{"compound": "SrCaCu2P2", "space_group": "#164", "system": "neutral Ca antisite on the Cu site, 24-atom cell, from the pure elements", "method": "DFT (PBEsol)", "defect formation energy [eV]": 1.62}
{"compound": "Zr4NiS8", "space_group": "#12", "system": "neutral S vacancy defect (site 3 of 3), 26-atom cell, from the pure elements", "method": "r2SCAN meta-GGA", "defect formation energy [eV]": 3.74}
{"compound": "Zr2Ti4MoN7", "space_group": "P-1", "system": "neutral N vacancy (next to 1 Mo, 4 Ti and 1 Zr), 42-atom cell, from the pure elements", "method": "r2SCAN meta-GGA", "remark": "doubtful: the cells may differ in a second way, such as a distortion that only some of them made, so their differences needn't come from the stated change", "defect formation energy [eV]": 2.60}
{"compound": "V2Ru5Ir", "space_group": "#38", "system": "neutral Ir vacancy defect, 32-atom cell, from the pure elements", "method": "HSE06 hybrid DFT", "remark": "doubtful: it includes the strain energy of another functional's geometry", "defect formation energy [eV]": 3.05}
{"compound": "Ag9BS6", "space_group": "P1", "system": "neutral Ag vacancy (site 9 of 9), 32-atom cell, from the pure elements", "method": "DFT (PBEsol)", "defect formation energy [eV]": 0.27}
{"compound": "CaPt4Al6", "space_group": "P-6m2", "system": "neutral Al-on-Ca antisite, 66-atom cell, from the pure elements", "method": "DFT (PBEsol)", "defect formation energy [eV]": 2.56}
{"compound": "Ta4SnC2As", "space_group": "#187", "system": "neutral C vacancy defect, 32-atom cell, from the pure elements", "method": "r²SCAN+SOC", "defect formation energy [eV]": 1.75}
{"compound": "ZrVI6", "space_group": "#162", "system": "neutral I vacancy defect, 24-atom cell, from the pure elements", "method": "DFT-LDA", "remark": "not the ground state", "defect formation energy [eV]": 2.89}
{"compound": "HfRh4NiZn2", "space_group": "#123", "system": "neutral Zn vacancy defect (site 2 of 2), 32-atom cell, from the pure elements", "method": "DFT (PBEsol)", "defect formation energy [eV]": 3.18}
{"compound": "InGa6AsSb6", "space_group": "Cm", "system": "neutral Sb vacancy (site 3 of 6), 42-atom cell, from the pure elements", "method": "WC", "remark": "doubtful: it includes the strain energy of another functional's geometry", "defect formation energy [eV]": 1.36}
{"compound": "YRh3Cu2", "space_group": "P6/mmm", "system": "neutral Cu-on-Rh antisite, 36-atom cell, from the pure elements", "method": "SevenNet-l3i5 (machine-learned potential)", "defect formation energy [eV]": 0.12}
{"compound": "Ti8Ru3Pd", "space_group": "#123", "system": "neutral Ti antisite on the Ru site (site 1 of 2), 48-atom cell, from the pure elements", "method": "DFT (PBEsol)", "defect formation energy [eV]": 2.09}
{"compound": "ScNi2Al3", "space_group": "#194", "system": "neutral Al antisite on the Ni site, 48-atom cell, from the pure elements", "method": "r²SCAN+rVV10", "defect formation energy [eV]": 1.15}
{"compound": "WTlOBr4", "space_group": "#12", "system": "neutral Br vacancy defect (site 2 of 2), 28-atom cell, from the pure elements", "method": "HSE06 hybrid DFT", "remark": "doubtful: it includes the strain energy of another functional's geometry", "defect formation energy [eV]": 1.86}
{"compound": "Zr2In", "space_group": "P63/mmc", "system": "neutral Zr vacancy (14-fold site), 36-atom cell, Zr-rich", "method": "AM05", "remark": "doubtful: it includes the strain energy of another functional's geometry", "defect formation energy [eV]": 2.14}
{"compound": "Mo3S3Se2Te", "space_group": "P3m1", "system": "neutral Mo vacancy (next to 6 S), 36-atom cell, from the pure elements", "method": "r2SCAN meta-GGA", "remark": "doubtful: it includes the strain energy of another functional's geometry", "defect formation energy [eV]": 6.51}
{"compound": "Ba3CaIr2O9", "space_group": "#164", "system": "neutral interstitial N, 30-atom cell, from the pure elements", "method": "r2SCAN meta-GGA", "defect formation energy [eV]": 2.88}
{"compound": "Ti3Ga", "space_group": "#223", "system": "neutral interstitial H, 32-atom cell, Ga-rich", "method": "r2SCAN meta-GGA", "defect formation energy [eV]": -0.51}
{"compound": "TaFePt14", "space_group": "#123", "system": "neutral interstitial C, 32-atom cell, from the pure elements", "method": "DFT (PBEsol)", "remark": "doubtful", "defect formation energy [eV]": 1.70}
{"compound": "La2RuAgC", "space_group": "#123", "system": "neutral La self-interstitial, 30-atom cell, from the pure elements", "method": "MACE-MPA-0 (machine-learned potential)", "defect formation energy [eV]": 3.45}
{"compound": "Ga3Al3P5As", "space_group": "#3", "system": "neutral P vacancy defect (site 2 of 3), 24-atom cell, from the pure elements", "method": "HSE06 hybrid DFT", "remark": "doubtful: it includes the strain energy of another functional's geometry", "defect formation energy [eV]": 4.08}
{"compound": "Y3Ir7Ni2", "space_group": "C2/m", "system": "neutral Y vacancy (20-fold site), 36-atom cell, from the pure elements", "method": "r²SCAN+SOC", "remark": "doubtful: it includes the strain energy of another functional's geometry", "defect formation energy [eV]": 5.58}
{"compound": "MgHgS2", "space_group": "#122", "system": "neutral S self-interstitial, 40-atom cell, from the pure elements", "method": "PBEsol+D3(BJ)", "remark": "doubtful: it includes the strain energy of another functional's geometry", "defect formation energy [eV]": 0.56}
{"compound": "TiNb2Ru4Al", "space_group": "#166", "system": "neutral Nb antisite on the Ti site, 32-atom cell, from the pure elements", "method": "r2SCAN meta-GGA", "defect formation energy [eV]": 1.38}